Computed values

According to SevenNet-0 (machine-learned potential), tetragonal Sc2IrSn [P4/mmm] has a B0 of 91 GPa.